First-principles data

HfO2 in the tetragonal P42/nmc phase with 6.25% yttrium and 6.25% vanadium substitution on the cation sublattice, 0 GPa, Hf28Y2V2O64 quasirandom supercell, single configuration by HSE06 on r²SCAN+rVV10 geometries (remark: not checked against measurements; the tetragonal cell is distorted, and is tetragonal only on average) → calculated energy band gap (counting any defect levels) 3.84 eV
wurtzite ZnO with Cd on 8.33% of the cation sites, (0001) film at -3% biaxial strain, one quasi-random Zn44Cd4O48 cell, uniform polarization reversal through the layered hexagonal structure by HSE06 on r²SCAN+rVV10 geometries → calculated energy band gap (at the transition state) 2.27 eV
ZrO2 in the polar orthorhombic Pca2_1 structure with Mg replacing 3.12% of the cations and O vacancies on 1.56% (compensating) and 1.56% (uncompensated) of the O sites, 0 GPa, Zr31MgO62 quasirandom supercell, single configuration by hybrid DFT (HSE06) (remark: not checked against measurements) → calculated energy band gap (counting any defect levels) 2.44 eV
Hf0.5Zr0.5O2 in the polar orthorhombic (Pca2₁) phase with anion-site N (3.12%) and compensating vacancies on 1.56% of the O sites, (001) film, -2% biaxial strain, Hf16Zr16O61N2 SQS cell, homogeneous polarization switching via Pbcm with O crossing the cation planes by HSE06 on r²SCAN+rVV10 geometries → calculated energy band gap (at the transition state) 4.30 eV
polar orthorhombic (Pca21) Hf0.5Zr0.5O2 with Sc on 6.25% of the cation sites and Cl on 3.12% of the anion sites, 0 GPa, Hf15Zr15Sc2O62Cl2 quasirandom supercell, single configuration by DFT (LDA) (remark: not checked against measurements) → calculated energy band gap (counting any defect levels) 3.87 eV
Y,Ta-codoped polar orthorhombic Hf0.5Zr0.5O2 (Pca2₁) with 6.25% Y and 6.25% Ta on the cation sites, 0% biaxially strained (001) film, disorder represented by a single Hf14Zr14Y2Ta2O64 SQS, concerted polarization flip along the tetragonal pathway by HSE06 on r²SCAN+rVV10 geometries → calculated energy band gap (at the transition state) 5.49 eV
wurtzite-type GaN with beryllium substituted on 8.33% and hafnium on 8.33% of the cation sites, zero stress, one Ga40Be4Hf4N48 SQS supercell, best unconstrained minimum-energy path found for switching 48 f.u. by HSE06 on r²SCAN+rVV10 geometries → calculated energy band gap (at the transition state) 2.98 eV
polar Pca2₁ ZrO2 containing Ba on 6.25% of cation sites together with compensating O-site vacancies on 3.12% of O sites, (001) film, -2% biaxial strain, Zr30Ba2O62 SQS cell, homogeneous polarization switching via Pbcm with O crossing the cation planes by HSE06 on r²SCAN+rVV10 geometries → calculated energy band gap (at the transition state) 4.90 eV
wurtzite GaN with Li on 8.33% of the cation sites and Hf on 16.7% of the cation sites, stress-free, one quasi-random Ga36Hf8Li4N48 cell by HSE06 on r²SCAN+rVV10 geometries (remark: this method missed its lab check) → calculated energy band gap (counting any defect levels) 2.37 eV
Ca-substituted wurtzite ZnO (8.33% cation-site substitution), uniform switching path through layered-hexagonal, (0001) film, ε_biax = +1%, one quasirandom Zn44Ca4O48 cell by HSE06 on r²SCAN+rVV10 geometries → calculated energy band gap (at the transition state) 3.10 eV
vertical stack of monolayer PtSe2 (top) and polar monolayer CuBiP2Se6 (bottom), √3×√3 overlayer rotated by 30° on a 1×1 polar layer strained to match it, the polar layer's out-of-plane polarization pointing away from PtSe2, which sits on the face lacking Cu by optB86b-vdW (remark: not checked against measurements) → calculated energy band gap 1.10 eV
Sr-substituted wurtzite Zn0.67Mg0.33O (16.7% cation-site substitution), stress-free, single Zn24Mg16Sr8O48 special quasirandom structure, collective polarization reversal through the hexagonal-BN-like intermediate by HSE06 on r²SCAN+rVV10 geometries → calculated energy band gap (at the transition state) 3.29 eV
non-polar orthorhombic (Pbcn) HfO2 with Sr on 3.12% of the cation sites and Nb on 6.25% of the cation sites, stress-free, one quasi-random Hf29Nb2SrO64 cell by HSE06 on r²SCAN+rVV10 geometries (remark: not checked against measurements) → calculated energy band gap (counting any defect levels) 5.09 eV
Y/Nb-substituted SrZrO3 in the perovskite structure (1 Zr-site Y and 1 Zr-site Nb per 8 f.u.), lowest-energy configuration found, relaxed to zero stress, space group P-1 by DFT (LDA) (remark: not checked against measurements) → calculated energy band gap 2.81 eV
ZrO2:Sc,H (antipolar Pbca, Sc = 6.25% of cations, H = 3.12% of anions), 0 GPa, Zr30Sc2O62H2 quasirandom supercell, single configuration by DFT (r2SCAN) (remark: not checked against measurements) → calculated energy band gap (counting any defect levels) 4.24 eV
bilayer of PtSSe (Se-Pt-S from the bottom) on PtS2 in AbC AcB stacking, site order bottom to top, uppercase = anion, coherently strained layers by rev-vdW-DF2 (remark: not checked against measurements) → calculated energy band gap 0.94 eV
SrZrO3 perovskite (2 Er_Zr + 1 O vacancy per 8 f.u.), min-energy config. found, stress = 0, SG Pm by HSE06 on r²SCAN+rVV10 geometries (remark: not checked against measurements; 4f levels left out) → calculated energy band gap 4.28 eV
wurtzite Al0.67Sc0.33N with Zn on 4.17% of the cation sites and Si on 4.17% of the cation sites, stress-free, one quasi-random Al28Sc16Si2Zn2N48 cell by HSE06 on r²SCAN+rVV10 geometries (remark: this method missed its lab check) → calculated energy band gap (counting any defect levels) 4.20 eV
layered hexagonal (held flat) GaN with Mg on 6.25% of the cation sites and W on 2.08% of the cation sites, stress-free, one quasi-random Ga44Mg3WN48 cell by DFT (r2SCAN) (remark: the same calculation in HSE06 missed its lab check) → calculated energy band gap (counting any defect levels) 1.65 eV
Ba,W-codoped polar orthorhombic HfO2 (Pca2₁) with 6.25% Ba and 6.25% W on the cation sites, 0 GPa, Hf28Ba2W2O64 quasirandom supercell, single configuration by HSE06 on r²SCAN+rVV10 geometries (remark: not checked against measurements) → calculated energy band gap (counting any defect levels) 3.72 eV
TiO2:Sc,Mo (rutile, 2 Sc_Ti + 1 Mo_Ti in 16 f.u.), lowest-energy configuration found, zero stress, space group Fmm2 by DD-PBE0 on r²SCAN+rVV10 geometries (remark: not checked against measurements; the rutile cell can't hold a distortion that may lower it; functionals give different space groups) → calculated energy band gap 2.92 eV
ZB GaN containing 8.33% magnesium and 8.33% germanium (cation basis), 0 GPa, Ga40Mg4Ge4N48 quasirandom supercell, single configuration by HSE06 on r²SCAN+rVV10 geometries (remark: this method missed its lab check) → calculated energy band gap (counting any defect levels) 2.77 eV
bilayer of PtSSe (S-Pt-Se from the bottom) on PtSSe (Se-Pt-S from the bottom) in AcB CbA stacking, registry given bottom first, anions in caps by HSE06 on r²SCAN+rVV10 geometries (remark: not checked against measurements) → calculated energy band gap 1.57 eV
Mg,W-codoped polar orthorhombic Hf0.5Zr0.5O2 (Pca2₁) with 6.25% Mg and 6.25% W on the cation sites, zero stress, single Hf14Zr14Mg2W2O64 SQS, homogeneous polarization switching via Pbcm, O ions crossing the cation planes by HSE06 on r²SCAN+rVV10 geometries → calculated energy band gap (at the transition state) 3.81 eV